Computed values

Q: What does DFT-r2SCAN give for the (0001) surface of ZrAl4C4 (P-3m1)?
A: The surface energy is 1.2 J/m².

Q: What does DFT-r2SCAN give for the (110) face of Ti3Ru6AlSi2 (titanium ruthenium aluminum silicide) (Immm, No. 71)?
A: The surface energy is 2.9 J/m².

Q: What does DFT-r2SCAN give for the (211) face of Sc4P3 (scandium phosphide) (I-43d, No. 220)?
A: The surface energy is 1.4 J/m².

Task: estimate the r2SCAN+rVV10 result for the (110) surface of Cs3GdF6 (Ia-3).
Answer: surface energy 0.3 J/m²